* AlAsSiS (space group P3m1), two-dimensional crystal, 3 layers: rVV10 (remark: doubtful) ionization energy 5.79 eV
* SnZnS₂ (space group P6₃mc), two-dimensional crystal, 1 layer: MS0 (remark: doubtful) ionization energy 4.24 eV
* RbK2Cl3 (space group Immm), (010) surface, 12.7 Å film: TPSS ionization energy 6.16 eV
* CeO₂, (111) surface slab, about 9 Å thick, with S for the outermost O: DFT-HSE06 ionization energy 8.31 eV
* Pb₄SnSeTe₄(11-20) surface (space group R-3m), 4.5 Å film: DFT-r2SCAN ionization energy 4.83 eV
* KCaSbI6 (space group P312), (11-20) surface, 3.9 Å film: DFT-PBEsol ionization energy 6.10 eV
* KBH₄(100) surface (space group P4₂/nmc), 7.0 Å film: DFT-HSE06 ionization energy 7.23 eV
* InAlCl₆ (space group C2), two-dimensional crystal, 3 layers: HSE06+D3 ionization energy 8.92 eV